Calculated properties

RbO₂F₂ in C2/m by AM05 (remark: doubtful: it relaxed to a cell whose proportions differ from the given one's by over 8%) -> DOS near E_F (about ±0.2 eV) 1.021 states/eV per atom
Ti₃Zn₂Si in P4/mmm by LAK -> DOS near E_F (about ±0.2 eV) 0.811 states/eV per atom
Y₄AsP₂Se in P2/m, -1.5% biaxial strain in the (001) plane by BEEF-vdW -> DOS near E_F (about ±0.2 eV) 0.224 states/eV per atom, strain energy 5.226 meV per atom, mean biaxial stress (tension positive) -2.371 GPa
V₄N₂AsSb in P6̄m2 by GGA-PBEsol -> DOS near E_F (about ±0.2 eV) 0.867 states/eV per atom
TiAu₄Al₃ in P4/mmm by r²SCAN -> DOS near E_F (about ±0.2 eV) 0.302 states/eV per atom
Hf2SSeTe2 in P3m1 by optB88-vdW -> DOS near E_F (about ±0.2 eV) 0.145 states/eV per atom, Voigt–Reuss–Hill shear modulus 20.28 GPa, Young's modulus (Voigt–Reuss–Hill average) 50.35 GPa, elastic stiffness coefficient c11 101.9 GPa, elastic stiffness coefficient c12 22.16 GPa, elastic stiffness coefficient c13 11.73 GPa
In₂NAs in P3m1 by LDA -> DOS near E_F (about ±0.2 eV) 0.193 states/eV per atom, average Fermi velocity 3.593 10⁵ m/s
In₅As₂Sb₃ in R3m by HSE06 -> DOS near E_F (about ±0.2 eV) 0.027 states/eV per atom